Simulation summary

crystal  system  theory  remark  initial-state O 1s binding energy relative to the average for oxygen in the defect-free film [eV]  initial-state chemical shift of the O 1s XPS binding energy from the same atom's defect-free value [eV]
amorphous InGaZnO4 cooled from the melt at 270 K/ps  O atom (bonded to 1 In, 1 Ga and 2 Zn; 3.23 Å from the defect) at an O vacancy (charge +2; the missing O was bonded to 2 In and 2 Zn; nearest metals Zn at 1.6 Å, Zn at 1.9 Å, In at 2.5 Å, In at 2.6 Å and Ga at 3.0 Å)  r2SCAN  not checked against measurements; a learned potential made the glass; includes a lasting rearrangement of the glass; without the cell's charged background, about 0.2 eV higher per unit of positive charge; with the core hole its sign may differ  0.57  -0.07